DFT results

Formula, Symmetry, Functional, Transverse elastic wave velocity in the polycrystal [km/s], Debye temperature ΘD from the average sound velocity [K]
Zr12ON3, P312, MACE-MPA-0 (machine-learned potential), 2.759, 349.8
La3PdPtGe4, Cm, PET-MAD-S 1.6 (machine-learned potential), 2.127, 248.4